CCCCC(a) → CCCC(a) + C(a) on the iridium (111) surface; harmonic transition-state theory on optB88-vdW//rev-vdW-DF2 (remark: the same calculation in rev-vdW-DF2 missed its lab check on barriers); log10 kf(200 °C) in s⁻¹: -2.8; log10 kf(300 °C) in s⁻¹: -0.1; log10 kf(400 °C) in s⁻¹: 1.8; lg(k_rev/s⁻¹) at 300 °C, site-normalised, unit coverages: 0.6
amorphous SiO2 with 4.1 OH per nm², Cl atom (in C2H6ClSi; bonded to Si; accepting an H bond from O) of the adsorbed product of the step O-H* + SiMe3Cl → O-SiMe2Cl* + CH4, coverage 0.69 per nm²; HSE06 ΔSCF on r2SCAN+rVV10 geometries (remark: not checked against measurements; one small patch, and a learned potential made the glass; the surface is metastable, as it has a lower form; the product may have lower forms); Cl 2p3/2 XPS chemical shift from Cl bound to Si in gas-phase chlorotrimethylsilane (TMSCl): 0.34 eV
gaseous ZrI4, name: zirconium tetraiodide; ωB97M-V//ωB97X-D3(BJ); I 5p character of the orbital vacated on vertical ionization: 100 %; r_rms of the orbital vacated on vertical ionisation: 2.8 angstrom
a-InGaZnO4 with OH coverage of 6.9 nm⁻², O atom (in CO; bonded to C, and to Zn of the surface) of reacted CO (turned into CHO2 (with OH from the slab, on In and Zn)), coverage 0.86 per nm²; HSE06 ΔSCF on r2SCAN+rVV10 geometries (remark: its lab check passed, but had no case like this; one small patch, and a learned potential made the glass; the surface is metastable, as it has a lower form; other products may be lower); O 1s core-level binding energy (CLBE, from the surface's pre-adsorption vacuum level, aligned to one measured peak): 537.21 eV; binding energy offset of the oxygen 1s photoemission peak from the substrate's own peak: 2.67 eV
amorphous InGaZnO_x (In/Ga/Zn molar ratio 5/1/3), O atom (bonded to 2 In and 2 Zn at 1.98 to 2.25 Å), defect-free, quenched sample 2; DFT-r2SCAN (remark: such values missed their lab check; a learned potential made the glass; the sign means little, as η is near 1); electric quadrupole coupling constant C_Q of the O-17 nucleus: -2.50 MHz; η (EFG): 0.91
PH2(ads) on the mixed Ni–Si termination of NiSi(010) (unit cell edges b < a < c); optB88-vdW//rev-vdW-DF2 (remark: the same calculation in rev-vdW-DF2 missed its lab check); E_f (vs. PH3(g), H2(g)): -1.22 eV
amorphous Al2O3 with 7.2×10¹⁴ OH/cm², reaction O-H* + MoO2Br2 → O-MoOBr2(OH)*, 1.11 nm² cell, gas at 10 Pa; transition-state theory on HSE06-D3(BJ)//r2SCAN+rVV10 (remark: r2SCAN+rVV10 missed its lab check on sticking probabilities; includes a surface proton's move; one patch of a glass that a learned potential made; the product can fall back, so it assumes a further step that takes 1 s; the slab has a lower form; with estimated vibrations); log10 of net reaction events per site per second at 150 °C, disregarding competing reactions: -8.3; log10 of net reaction events per site per second at 250 °C, disregarding competing reactions: -6.6; log10 of net reaction events per site per second at 350 °C, disregarding competing reactions: -5.7; log10 of net reaction events per site per second at 450 °C, disregarding competing reactions: -6.5
gaseous ZnCl2(py), name: dichloro(pyridine)zinc; binary-encounter-Bethe (BEB) theory on Hartree-Fock orbitals with an ωB97M-V threshold (remark: not checked against measurements); maximum total electron ionization cross section σ_max: 19.8 Å²; electron energy E_max at peak ionization cross section: 78 eV
gaseous SeH(SH)⁺, doublet, cation of: hydrido(sulfanyl)selenium; ωB97X-D3(BJ); Se(center)–H(ligand) distance: 1.474 angstrom; Se-S internuclear distance: 2.114 angstrom; H-Se-S bond angle: 92 degrees
ZrF4(s) (C2/c), etch reaction ZrF4(s) + 2 Hhfac(g) → ZrF2(hfac)2(g) + 2 HF(g); r2SCAN+rVV10; overall reaction energy per atom removed: 2.17 eV
cubic Sc2O3 (Ia-3), vacancy of Sc, in its lowest form at each charge; DFT-r2SCAN (remark: the supercell may bias an open shell's anisotropy; not checked against measurements); lowest eigenvalue of the elastic dipole tensor in charge state 0 (positive for lattice expansion): -4.1 eV; second-largest principal component of the elastic dipole tensor for charge state 0 (positive if the defect expands the lattice): 6.7 eV; elastic dipole tensor, max. principal value (q = 0, > 0 for expansion): 9.2 eV
CH2C adsorbed on the Si-terminated (112) surface of tetragonal MoSi2; rev-vdW-DF2 (remark: this method missed its lab check; the surface itself rearranges); E_f (vs. CH4(g), H2(g)): 2.03 eV
aqueous cleavage of the Si-O bond of Si(OH)2-O in the ring Si(OH)2O(Si(OH)2O)2 (a cluster model of strained SiO2) by OH⁻, 3 further explicit waters, etchant at 1 mol/L, associative path; PBE0-D3(BJ)/SMD//B3LYP-D4 (remark: this method missed its lab check; the change with temperature is unreliable); decadic logarithm of the Eyring–Polanyi rate per bond in s⁻¹ at 80 °C with etchant at 1 mol dm⁻³: 3.9
amorphous HfO2 with 6.7×10¹⁴ OH/cm², reaction OH* + AcOH → OAc* + H2O (AcOH = acetic acid), 1.19 nm² cell; optB88-vdW//r2SCAN+rVV10 (remark: not checked against measurements; one patch of a glass that a learned potential made); adsorbed-product state energy with respect to the isolated reactants: -1.09 eV; reaction energy from the separated reactants to the separated products: -0.63 eV; desorption energy E_des of the gas-phase product: 0.46 eV
tetragonal (P42/nmc) Hf0.5Zr0.5O2 with Y on 12.5% of the cation sites and compensating vacancies on 3.12% of the O sites, clamped to the polar phase's (001) plane at +2% biaxial strain, in its own lowest orientation, one quasi-random Hf14Zr14Y4O62 cell; DFT (LDA) (remark: not checked against measurements; the tetragonal cell is distorted, and is tetragonal only on average); shortest axis of the pseudocubic unit cell: 5.011 angstrom; intermediate-length cell edge in the pseudocubic setting: 5.137 angstrom; longest cell edge in the pseudocubic setting: 5.299 angstrom
4H-SiC(0001), with one H on each top Si atom, after adsorbing 4.1 H per nm², removal of one surface atom as SiH4(g), 0.98 nm² cell; rev-vdW-DF2//r2SCAN+rVV10 (remark: not checked against measurements; a rebuilt layer, which a real surface needn't reach; an upper bound; on the hexagonally stacked one of this polytype's two terraces); energy of removal at the most favourable site found, using surface ligands where any are needed: 1.50 eV